Simulation summary

## Ge4Se3S (space group P-1), N on S's site, an ordered alloy
DD-RSH-CAM results
closest nitrogen–germanium distance, charge state 0: 1.87 Å
N off-site displacement, q = 0: 0.43 Å
closest nitrogen–germanium distance, charge state -1: 1.92 Å
N off-site displacement, q = -1: 0.39 Å